Simulation summary

compound	space group	system	functional	result	experimental value
Fe₂InSi	No. 123	-	WC	DOS within ~0.2 eV of EF 0.991 states/eV per atom; average electron speed at the Fermi level 2.431 10⁵ m/s; spin polarization P close to the Fermi level -49.00 %; largest local magnetic moment (spin contribution) 0.733 μB	-
Fe₃AlN₄	No. 160	+2.4% (0001) biaxial strain	LDA	DOS within ~0.2 eV of EF 0.658 states/eV per atom; largest local magnetic moment (spin contribution) 0.003 μB	-
MnS₂	No. 186	-3.6% (0001) biaxial strain	r2SCAN+rVV10	DOS within ~0.2 eV of EF 0.158 states/eV per atom; spin polarization P close to the Fermi level -17.83 %; largest local magnetic moment (spin contribution) 3.019 μB; ⟨σ∥⟩ (tension positive) -6.032 GPa	unstrained MnS2 (Pa-3): ordered moment 5 μB (for Mn, 4.2 K)
CsIn₂P	No. 141	-	SOGGA11	DOS within ~0.2 eV of EF 0.661 states/eV per atom	-